Simulation summary

compound  space group  system  method  remark  ⁶⁹Ga quadrupole coupling constant [MHz]  Voronoi atomic spin population ρ [electrons]
wurtzite GaN  P63mc  Al on Ga's site next to Mg on Ga's site, charge 0, spin 1/2, about C1 symmetry, nucleus: Ga with 4 N at 1.91 to 1.96 Å, 1.91 Å from the atom with the most spin, the higher in isotropic coupling's size of 2 such  r2SCAN on HSE06 geometries  may not be the lowest state of this charge; not fully relaxed; the cell is far too small for this state  -9.86  -0.001